DFT results

formula  space group  system  method  result
ZrAg2  I4/mmm  Ta-for-Zr substitution (TaZr), substituted fraction x = 1/9  DFT-r2SCAN  a 3.520 Å; c lattice constant 9.027 Å; average bond length at the dopant site (10 nearest neighbors) 2.930 Å; per-atom volume change ΔV/V0 -1.086 %
ordered Ta0.625Nb0.375C  R-3m  O-for-C substitution (OC) (site 1 of 4), O doping level: 12.5%  DFT-r2SCAN  a 3.152 Å; c lattice constant 62.69 Å; average bond length at the dopant site (6 nearest neighbors) 2.390 Å; per-atom volume change ΔV/V0 0.677 %
TiCo  Pm-3m  Pd-for-Co substitution (PdCo), substituted fraction x = 1/16  DFT-PBEsol  a 2.953 Å; average bond length at the dopant site (8 nearest neighbors) 2.624 Å; per-atom volume change ΔV/V0 1.337 %
Sc3GaAl4N8  Cm  Sr-for-Sc substitution (SrSc) (site 1 of 3), substituted fraction x = 1/6  DFT-HSE06  a 21.39 Å; b-axis lattice constant 3.283 Å; c lattice constant 5.758 Å; average bond length at the dopant site (4 nearest neighbors) 2.335 Å; per-atom volume change ΔV/V0 2.720 %
YNbN2  P63/mmc  Zr substituting for Nb, 1 in 8  DFT-r2SCAN  a 3.206 Å; c lattice constant 11.05 Å; average bond length at the dopant site (6 nearest neighbors) 2.293 Å; per-atom volume change ΔV/V0 1.005 %
ordered Sn0.25Ge0.3125Si0.4375  Cm  -  DFT-r2SCAN  a 27.82 Å; b-axis lattice constant 4.081 Å; c lattice constant 7.090 Å
Sn4PtS9Se  Cm  Br-for-S substitution (BrS) (site 9 of 9), Br doping level: 11.1%  r²SCAN+D3(BJ)  a 22.36 Å; b-axis lattice constant 3.694 Å; c lattice constant 8.901 Å; average bond length at the dopant site (3 nearest neighbors) 2.883 Å; per-atom volume change ΔV/V0 4.846 %
TaV2 Laves phase  Fd-3m  Mg-for-Ta substitution (Mg_Ta), substituted fraction x = 1/8  DFT-r2SCAN  a 7.130 Å; average bond length at the dopant site (16 nearest neighbors) 3.055 Å; per-atom volume change ΔV/V0 1.204 %